First-principles data

Calculations on NiPd$_4$O$_5$ [Ama2] with r2SCAN+U yield a rigidity modulus of 43 GPa and a Young's modulus of elasticity of 118 GPa.

With Boltzmann equation in r2SCAN, we obtain for Rb2InAlSn4 [P21] (temperature: 300) an orientation-averaged phonon thermal conductivity at 300 K from r²SCAN Boltzmann transport calculations of 0.95 W/(m K), a lattice thermal conductivity along the least conductive direction at 300 K (BTE, r2SCAN) of 0.88 W/(m K), a max-to-min anisotropy ratio of the phonon thermal conductivity at 300 K from r²SCAN BTE calculations of 1.12, an average frequency-normalised phonon linewidth at 300 K (Boltzmann transport, r2SCAN) of 2.57 % and a r2SCAN BTE coherent share of κ$_{lat}$ at 300 K of 12.48 %.

Calculations on Ta$_2$V$_4$O$_9$ [P-3c1] with r2SCAN+U yield a calculated Kane energy at the minimum direct band gap of 0.00 eV, a calculated absorption onset offset E$_{onset}$ − E$_g$ of 0.05 eV, an optical birefringence at 589 nm of 0.071 and a refractive index at 589 nm of 3.07.

Calculations on PbO [R3] with DFT-r2SCAN yield a rigidity modulus of 14 GPa and a Young's modulus of elasticity of 35 GPa.